DFT-HSE06 run on Ge₃Nb₄Si₅Ti₄ (Pm), lead at the silicon position (Pb_{Si}) (site 3 of 5), sublattice concentration 1/10 finished: DOS within ~0.4 eV of EF = 0.386 states/eV per atom
HSE12 run on N₄Ti₃V₃Zr₂ (Pm), sulfur at the nitrogen position (S_{N}) (next to 2 Ti and 4 V), sublattice concentration 1/8 finished: DOS within ~0.4 eV of EF = 0.335 states/eV per atom
DFT-r2SCAN run on AgGa₂Sc₄Zn (R3̄m), neutral gallium vacancy (V_{Ga}), 32-atom supercell finished: DOS within ~0.4 eV of EF = 0.753 states/eV per atom
LDA (VWN) run on Mn₄MoTi (F4̄3m), silver at the titanium position (Ag_{Ti}), sublattice concentration 1/4 finished: DOS within ~0.4 eV of EF = 1.352 states/eV per atom
DFT (LDA) run on HfZrSbAs (P63mc), Nb substituting for Zr, 1 in 8 finished: DOS within ~0.4 eV of EF = 0.316 states/eV per atom
SCAN run on Pd₂Si₂Zr (I4/mmm) finished: DOS within ~0.4 eV of EF = 0.485 states/eV per atom
AM05 run on AgPd₇ (C2/m) finished: DOS within ~0.4 eV of EF = 1.575 states/eV per atom
DFT-PBEsol run on La₃Se₄ (I4̄3d) finished: DOS within ~0.4 eV of EF = 0.674 states/eV per atom
OFR2 run on BC₂Mo₂Sc₂ (P1) finished: DOS within ~0.4 eV of EF = 0.480 states/eV per atom
DFT (LDA) run on Al₂CuMo (P4/mmm) finished: DOS within ~0.4 eV of EF = 0.570 states/eV per atom, maximum local spin moment = 0.000 Bohr magnetons
AM05 run on rock-salt CdO finished: DOS within ~0.4 eV of EF = 0.306 states/eV per atom
DFT-HSE06 run on ordered Sr₀.₅Ca₀.₅Bi₃ (P4/mmm), indium at the bismuth position (In_{Bi}) (next to 8 Bi and 4 Sr), sublattice concentration 1/24 (remark: doubtful) finished: DOS within ~0.4 eV of EF = 0.447 states/eV per atom
HISS run on CuInPd₄ (C2/m), neutral copper antisite on the palladium site (Cu_{Pd}) (next to 2 Cu, 3 In and 7 Pd), 36-atom supercell finished: DOS within ~0.4 eV of EF = 0.241 states/eV per atom
DFT (LDA) run on CGe₆Si₅ (Pm), neutral silicon antisite on the germanium site (Si_{Ge}) (site 5 of 6), 72-atom supercell finished: DOS within ~0.4 eV of EF = 0.071 states/eV per atom
DFT-r2SCAN run on W2Ir9Pt (P4/mmm), neutral W-on-Ir antisite (site 3 of 4), 48-atom cell finished: DOS within ~0.4 eV of EF = 0.641 states/eV per atom
DFT-r2SCAN run on Sr₄Te₅Y (I4/m), neutral tellurium vacancy (V_{Te}) (next to 4 Sr and 2 Y), 30-atom supercell finished: DOS within ~0.4 eV of EF = 0.377 states/eV per atom